- Ta4N3 (space group I4/mmm), H interstitial migration: DFT (r2SCAN) (remark: not checked against measurements) Em (3D diffusion, without ZPE) 3.18 eV, Em (3D diffusion, with ZPE) 3.31 eV
- Ta (space group Im-3m), Ar migration by the interstitial mechanism: DFT (r2SCAN) (remark: not checked against measurements) Em (3D diffusion, without ZPE) 0.64 eV, Em (3D diffusion, with ZPE) 0.63 eV
- WSi2 (space group I4/mmm), H migration by the interstitial mechanism: RPBE on rescaled r2SCAN geometries (remark: not checked against measurements) Em (3D diffusion, without ZPE) 0.71 eV, ZPE-corrected 3D migration barrier (ZPE from r2SCAN) 0.67 eV
- Ta2AlC (space group P63/mmc), B migration by the interstitial mechanism, at rest B takes a site of C and pushes that atom out: DFT (r2SCAN) (remark: not checked against measurements; the lowest interstitial has a host atom off its site, which may take a high barrier to reach; in the undisturbed crystal it would dissolve less, bind to vacancies more strongly and perhaps move faster; reaching this path from the most stable site may cost more) Em (3D diffusion, without ZPE) 4.52 eV, Em (3D diffusion, with ZPE) 4.49 eV
- CoSi (cobalt monosilicide) (space group P213), N interstitial migration: PBEsol on rescaled r2SCAN geometries (remark: not checked against measurements) Em (3D diffusion, without ZPE) 0.86 eV, ZPE-corrected 3D migration barrier (ZPE from r2SCAN) 0.81 eV
- Ni3Al (trinickel aluminide) (space group Pm-3m), N interstitial migration: r2SCAN+rVV10 on rescaled r2SCAN geometries (remark: not checked against measurements; run without spin, though r2SCAN would give the crystal moments) Em (3D diffusion, without ZPE) 2.36 eV, ZPE-corrected 3D migration barrier (ZPE from r2SCAN) 2.33 eV
- RuO2 (ruthenia) (space group P42/mnm), Ar interstitial migration: PBEsol on rescaled r2SCAN geometries (remark: not checked against measurements; run without spin, though r2SCAN would give the crystal moments; the small cell strains the interstitial, raising its energy; reaching this path from the most stable site may cost more) Em (3D diffusion, without ZPE) 1.41 eV, ZPE-corrected 3D migration barrier (ZPE from r2SCAN) 1.40 eV
- Ni3Si (trinickel silicide) (space group Pm-3m), He interstitial migration: RPBE on rescaled r2SCAN geometries (remark: not checked against measurements) Em (3D diffusion, without ZPE) 0.27 eV, ZPE-corrected 3D migration barrier (ZPE from r2SCAN) 0.25 eV
- TiC (space group Fm-3m), He migration by the interstitial mechanism, at rest He takes a site of C and pushes that atom out: PBEsol on rescaled r2SCAN geometries (remark: not checked against measurements; reaching this path from the most stable site may cost more) Em (3D diffusion, without ZPE) 1.40 eV, ZPE-corrected 3D migration barrier (ZPE from r2SCAN) 1.45 eV
- Nb4N3 (space group I4/mmm), B migration by the interstitial mechanism, on the way B takes a site of N and pushes that atom out: PBEsol on rescaled r2SCAN geometries (remark: not checked against measurements; a lower path may have been missed) Em (3D diffusion, without ZPE) 4.93 eV, ZPE-corrected 3D migration barrier (ZPE from r2SCAN) 4.90 eV
- NiSi2 (nickel disilicide) (space group Fm-3m), O interstitial migration: DFT (r2SCAN) (remark: not checked against measurements) Em (3D diffusion, without ZPE) 0.96 eV, Em (3D diffusion, with ZPE) 0.92 eV
- TaSi2 (tantalum disilicide) (space group P6222), C interstitial migration: RPBE on rescaled r2SCAN geometries (remark: not checked against measurements) Em (3D diffusion, without ZPE) 0.72 eV, ZPE-corrected 3D migration barrier (ZPE from r2SCAN) 0.68 eV
- Pd (palladium) (space group Fm-3m), F interstitial migration: r2SCAN+rVV10 on rescaled r2SCAN geometries (remark: not checked against measurements; run without spin, though r2SCAN would give the crystal moments) Em (3D diffusion, without ZPE) 0.25 eV, ZPE-corrected 3D migration barrier (ZPE from r2SCAN) 0.24 eV
- Mo2C (space group Pbcn), B migration by the interstitial mechanism: DFT (r2SCAN) (remark: not checked against measurements) Em (3D diffusion, without ZPE) 2.81 eV, Em (3D diffusion, with ZPE) 2.79 eV
- RhSi (rhodium monosilicide) (space group Pnma), Ar interstitial migration, host Si pushed off its site and replaced by Ar in the relaxed initial state: PBEsol on rescaled r2SCAN geometries (remark: not checked against measurements; the small cell strains the interstitial, raising its energy; the small cell strains the saddle, raising its energy; a lower path may have been missed) Em (3D diffusion, without ZPE) 1.85 eV, ZPE-corrected 3D migration barrier (ZPE from r2SCAN) 1.83 eV
- IrSi (space group Pnma), Br migration by the interstitial mechanism, at rest Br takes a site of Si and pushes that atom out: PBEsol on rescaled r2SCAN geometries (remark: not checked against measurements; the lowest interstitial has a host atom off its site, which may take a high barrier to reach; the small cell strains the interstitial, raising its energy; the small cell strains the saddle, raising its energy) Em (3D diffusion, without ZPE) 1.69 eV, ZPE-corrected 3D migration barrier (ZPE from r2SCAN) 1.69 eV